Simulation summary

F₄HLi₅ (space group R3̄m, No. 166) (+1% (0001) biaxial strain) was studied in DFT-PBEsol, where its static ε_r equals 10.4.